Formula  Space group  Case  Functional  Remark  Result
HfZrNi$_4$  F$\bar{4}$3m  neutral Hf on the Ni site (HfNi), supercell size: 24 atoms, reference: pure elements  optB86b-vdW  doubtful: it includes the strain energy of another functional's geometry  E$_f$ 0.9 eV
Cs$_2$ZnSi  Cmcm  (0 1 0) surface plane, 11.6 Å thick film  r2SCAN  -  WF 1.9 eV
ScInS$_2$  P6$_3$/mmc  Sb on the S site (SbS), 1/16 substitution  HSE06  doubtful: the cells may differ in a second way, such as a distortion that only some of them made, so their differences needn't come from the stated change  calculated maximum bandgap in the neighbourhood of the Fermi energy 0.646 eV; calculated highest occupied to lowest unoccupied eigenvalue gap 0.000 eV
SrPdP  P$\bar{6}$m2  neutral H interstitial (H$_{i}$), supercell size: 24 atoms, reference: pure elements  HSE06  doubtful: it includes the strain energy of another functional's geometry  E$_f$ 0.0 eV
Ti12In3Sn  Pmmm  -  SG4  -  near-Fermi-level density of states (DOS, window half-width ≈ 0.4 eV) 1.474 states/eV per atom
NbPd5Zn  P4/mmm  Al substituting for Zn, 1 in 4  r2SCAN+SOC  -  near-Fermi-level density of states (DOS, window half-width ≈ 0.4 eV) 0.201 states/eV per atom
Ba$_5$Ca  P$\bar{6}$2m  (10$\bar{1}$0) surface plane, 6.4 Å thick film  SevenNet-0 (machine-learned potential)  doubtful: the cells may differ in a second way, such as a distortion that only some of them made, so their differences needn't come from the stated change  surface energy per unit area 0.2 J/m2
HfSnS3Se  P3m1  -  r2SCAN  -  calculated maximum bandgap in the neighbourhood of the Fermi energy 0.801 eV; calculated highest occupied to lowest unoccupied eigenvalue gap 0.801 eV